First-principles data

1. Al3Ir [P63/mmc], rearranged defect that began as N on Al's site, begun on the 4f Al site: LAK + defect scattering theory (remark: not checked against measurements; the lattice has imaginary phonons in one or more functionals; may not be converged with the cell's size; a host atom left its site as it relaxed; may depend on the cell's size) isotropic average of the dilute-limit defect resistivity per at.% 77.0 μΩ cm per at.%
2. low-density amorphous InGaZnO4 (5.53 g/cm³), O atom (bonded to 1 In and 3 Zn; 3.72 Å from the defect) at interstitial H (charge +1; as a hydroxyl; nearest metals Zn at 2.4 Å, Ga at 2.7 Å, Zn at 2.8 Å, Ga at 2.8 Å and Zn at 2.9 Å): LAK on r2SCAN geometries (remark: such values missed their lab check; a learned potential made the glass; the sign means little, as η is near 1) NQCC C_Q for ¹⁷O 2.78 MHz
3. amorphous ternary oxide containing indium and zinc in a mole ratio of 1 to 5, O atom (bonded to 1 In and 3 Zn; 3.86 Å from the defect) at an O vacancy holding one H (charge +1; as H on metal; the missing O was bonded to 2 In and 2 Zn; nearest metals Zn at 2.0 Å, In at 2.2 Å, Zn at 2.3 Å, In at 2.4 Å and In at 2.8 Å): DFT-r2SCAN (remark: such values missed their lab check; a learned potential made the glass; the sign means little, as η is near 1) NQCC C_Q for ¹⁷O 3.05 MHz, electric field gradient asymmetry parameter 0.90
4. cubic BN [F-43m, #216], recoiling B atom, 184-atom simulation box at 0 K, one trajectory at recoil energy 27.1 eV, 4 bonded N neighbours, knock-on direction tilted approx. 3° from [110] and 38° from the direction towards one of them, B atom 2.5 Å forward along the recoil axis and 0.1 Å off it: HSE06 on r2SCAN geometries (remark: not checked against measurements) stored energy E_stored of the displacement damage after structural relaxation 14.42 eV
5. amorphous ternary oxide containing indium and zinc in a mole ratio of 5 to 1, In atom (bonded to 5 O; 3.76 Å from the defect) at an O vacancy (charge 0; the missing O was bonded to 3 In; nearest metals In at 1.7 Å, In at 1.8 Å, In at 2.1 Å, In at 3.5 Å and In at 3.8 Å): LAK on r2SCAN geometries (remark: such values missed their lab check, which had only other elements; a learned potential made the glass; it may ionize in a larger cell; the sign means little, as η is near 1) QCC C_Q for In-115 -77 MHz
6. O vacancy in a stack of monoclinic ZrO2(010) sandwiched between TiN(001) electrodes, monoclinic ZrO2 region, 9.9 Å away from the last atomic plane of the electrode at interface 2, bonded to 3×Zr, 9.2×10¹³ cm⁻²: LAK (remark: one site in one model; not checked against measurements) scavenging energy to move this site's O into the electrode (negative if favourable) (on an inner site of the electrode's N in its middle plane, which is pushed towards the interface or into it) 8.01 eV
7. C on Si's site near the interface of SiO2 on the polar faces of 4H-SiC (model 3), 3.2 Å into the 4H-SiC from interface 1, the Si face, (0001), of 4H-SiC against SiO2, at a site bonded to 4 C: DFT-HSE06 (remark: one site in one model) net spin magnetic moment in charge state -1 1 Bohr magnetons, shortest bond distance from the C atom, to a neighboring C, charge state -1 1.565 angstrom, partial charge of the carbon atom from intrinsic atomic orbitals, charge state -1 -0.75 e, highest Hirshfeld atomic spin density, on C, q = -1 0.51 Bohr magnetons
8. Si0.5Ge0.5(100)-(2×1) with one H on each dimer atom, then O added at 6.5 per nm², recoil ejection of O from the surface, 0 K, 1.22 nm² cell, O kicked outward along the normal, 1 O-Ge and 1 O-Si bonds to the surface, 1.23 Å below the topmost atom: DFT-r2SCAN (remark: Bader's method divides the host's own bonds unreliably) mean Bader charge on the bonded Ge neighbors before the kick 0.76 e, mean Bader charge on the bonded Si neighbors before the kick 3.07 e
9. PbZrO3 [Pbam], Fe on Zr's site, with the pure elements as reservoirs: rev-vdW-DF2 with HSE06 band edges (remark: not checked against measurements) defect formation energy at mid-gap 6.76 eV, thermodynamically stable charge state at EF = E_VBM + Eg/2 -1 e
10. adsorbed Cl atom on the Si-terminated NbSi2(10-12) surface precovered with 16.9 Nb atoms/nm², periodic surface cell of 1.53 square nanometres: rev-vdW-DF2 (remark: the surface itself rearranges; the layer rearranges into a lower form than its reference; an adsorbed state may be short-lived; the layer is metastable) net QTAIM charge on the adsorbate -0.69 e, work function shift upon adsorption 0.16 eV, highest harmonic vibrational frequency of the adsorbate 243 cm^-1
11. dissociation of adsorbed CH3CHCH2 into adsorbed CH2CHCH2 and H on the N/Ti-terminated TiN(100) surface: harmonic transition-state theory on optB88-vdW//rev-vdW-DF2 (remark: the same calculation in rev-vdW-DF2 missed its lab check on barriers) log10 of the forward rate coefficient in s⁻¹ at 200 °C 0.7, log10 of the forward rate coefficient in s⁻¹ at 300 °C 2.6, log10 of the forward rate coefficient in s⁻¹ at 400 °C 4.0, log10 of the backward rate constant in site⁻¹ s⁻¹ at 300 °C and unit coverages 5.2, log10 of the reactive sticking coefficient at 300 °C -8.8
12. isolated neutral Tc–Re atom pair, zero of energy at infinitely separated atoms, lowest electronic state obtained: scalar-relativistic CCSD(T) (remark: not checked against measurements; lacks spin-orbit coupling, which matters here; less sure, as one determinant describes the pair poorly) interatomic potential energy U(r) at r = 1.2 Å 80.31 eV, interatomic potential energy U(r) at r = 1.6 Å 5.776 eV
13. *HCOOH → *CHOH + *O on CO*-precovered Mo(110), 7.1 CO* nm⁻², periodic surface cell of 1.12 square nanometres: harmonic transition-state theory on optB88-vdW//rev-vdW-DF2 (remark: the same calculation in rev-vdW-DF2 missed its lab check on clean surfaces' barriers; the barrier may be far too high, as the top wasn't joined to the reactant; no saddle, as the path falls straight to the products) log10 of the forward rate coefficient in s⁻¹ at 200 °C 10.7, log10 of the forward rate coefficient in s⁻¹ at 300 °C 11.2, log10 of the forward rate coefficient in s⁻¹ at 400 °C 11.5, log10 of the backward rate constant in site⁻¹ s⁻¹ at 300 °C and unit coverages 1.9
14. gaseous GeF4(NHMe2), name: (dimethylamine)tetrafluorogermanium: G0W0@ωB97X-D3(BJ)//ωB97X-D3(BJ) binding energy of occupied level 1, counted from the highest, with levels of like energy grouped 12.4 eV, binding energy of occupied level 2, counted from the highest, with levels of like energy grouped 13.9 eV, binding energy of occupied level 3, counted from the highest, with levels of like energy grouped 14.4 eV, binding energy of occupied level 4, counted from the highest, with levels of like energy grouped 14.5 eV, binding energy of occupied level 5, counted from the highest, with levels of like energy grouped 14.8 eV, binding energy of occupied level 6, counted from the highest, with levels of like energy grouped 14.9 eV
15. anatase TiO2(101) fluorinated to 5.2 terminal and 5.2 bridging F per nm², O atom (bonded to H and C; donating an H bond to F) of intact adsorbed HCOOH, adsorption density 0.86 nm⁻²: PBEsol ΔSCF on r2SCAN+rVV10 geometries (remark: not checked against measurements) binding-energy shift ΔEb of the O 1s photoemission peak, taking O attached to both H and C in gas-phase HCOOH as zero 0.00 eV
16. O vacancy near the HfO2-on-Si(001) interface after H addition to the defect, a-HfO2, 2.7 Å from interface 1 = upper Si(001) surface in contact with HfO2: TASK (remark: one site in one model; shallow levels aren't counted; the passivant doesn't stay bonded at the defect; a nearby site is lower; a lower state of another sort isn't counted; includes a wider rearrangement of the stack; its depth differs with its charge) stable charge state at the Si VBM 3 e, most stable charge state for a Fermi level at the Si conduction-band edge 1 e